First-principles data

At the r²SCAN+rVV10 level, the (110) surface of BaCl2 in P42/mnm shows a specific surface energy of 0.27 J/m².
According to DFT (r2SCAN), Cr3Ni3C in No. 227 has an E_form of 0.06 eV per atom.